Computed values

RbTlAl2Br8 (space group R-3); r2SCAN+rVV10 (remark: has imaginary modes); most negative phonon frequency: -15 cm⁻¹; frequency of the highest phonon mode: 433 cm⁻¹; maximum longitudinal phonon frequency at the Gamma point: 433 cm⁻¹
La2AlRhO6 (space group Fm-3m); DFT (r2SCAN) (remark: has imaginary modes); most negative phonon frequency: -212 cm⁻¹; frequency of the highest phonon mode: 825 cm⁻¹
Na2LiAlH6 (space group Fm-3m); DFT (r2SCAN) (remark: has imaginary modes); most negative phonon frequency: -291 cm⁻¹; frequency of the highest phonon mode: 1702 cm⁻¹
Ag3 As1 Se4 (space group I$\bar{4}$2m, no. 121); r2SCAN+rVV10 (remark: has imaginary modes); most negative phonon frequency: -24 cm⁻¹
Ba2 F6 Ni1 (space group I4/mmm, no. 139); r2SCAN+U (remark: has imaginary modes); most negative phonon frequency: -64 cm⁻¹; frequency of the highest phonon mode: 520 cm⁻¹; maximum longitudinal phonon frequency at the Gamma point: 518 cm⁻¹
BaSrCaMgSi2O8 (space group P3m1); DFT (r2SCAN) (remark: has imaginary modes); most negative phonon frequency: -136 cm⁻¹; frequency of the highest phonon mode: 1088 cm⁻¹; maximum longitudinal phonon frequency at the Gamma point: 1087 cm⁻¹
Ag1 La1 O7 Ta2 (space group I$\bar{4}$m2, no. 119); DFT (r2SCAN) (remark: has imaginary modes); most negative phonon frequency: -93 cm⁻¹; frequency of the highest phonon mode: 924 cm⁻¹
rutile-type calcium dibromide; r2SCAN+rVV10 (remark: has imaginary modes); most negative phonon frequency: -21 cm⁻¹; frequency of the highest phonon mode: 263 cm⁻¹; maximum longitudinal phonon frequency at the Gamma point: 263 cm⁻¹
Bi3 Mo1 O7 (space group C2, no. 5); r2SCAN+U (remark: has imaginary modes); most negative phonon frequency: -78 cm⁻¹; frequency of the highest phonon mode: 797 cm⁻¹; maximum longitudinal phonon frequency at the Gamma point: 796 cm⁻¹
Dion–Jacobson layered perovskite CsLaNb$_{2}$O$_{7}$; DFT (r2SCAN) (remark: has imaginary modes); most negative phonon frequency: -123 cm⁻¹; frequency of the highest phonon mode: 931 cm⁻¹
Ag2 Rh2 S6 Ti1 (space group C2/m, no. 12); DFT (r2SCAN) (remark: has imaginary modes); most negative phonon frequency: -174 cm⁻¹; frequency of the highest phonon mode: 349 cm⁻¹; maximum longitudinal phonon frequency at the Gamma point: 349 cm⁻¹
Ag1 Bi1 Cr2 O8 (space group I$\bar{4}$, no. 82); DFT (r2SCAN) (remark: has imaginary modes); most negative phonon frequency: -23 cm⁻¹; frequency of the highest phonon mode: 944 cm⁻¹; maximum longitudinal phonon frequency at the Gamma point: 935 cm⁻¹
CuCrF5 (space group C2/m); r2SCAN+U (remark: has imaginary modes); most negative phonon frequency: -69 cm⁻¹; frequency of the highest phonon mode: 730 cm⁻¹; maximum longitudinal phonon frequency at the Gamma point: 730 cm⁻¹
Mo2 O8 Pb1 Tl2 (space group R$\bar{3}$m, no. 166); DFT (r2SCAN) (remark: has imaginary modes); most negative phonon frequency: -87 cm⁻¹; frequency of the highest phonon mode: 943 cm⁻¹; maximum longitudinal phonon frequency at the Gamma point: 943 cm⁻¹
Br7 Mn2 Rb3 (space group I4/mmm, no. 139); r2SCAN+U+rVV10 (remark: has imaginary modes); most negative phonon frequency: -10 cm⁻¹; frequency of the highest phonon mode: 212 cm⁻¹; maximum longitudinal phonon frequency at the Gamma point: 212 cm⁻¹
Ag1 Cu2 F8 (space group I222, no. 23); DFT (r2SCAN) (remark: has imaginary modes); most negative phonon frequency: -98 cm⁻¹; frequency of the highest phonon mode: 672 cm⁻¹; maximum longitudinal phonon frequency at the Gamma point: 665 cm⁻¹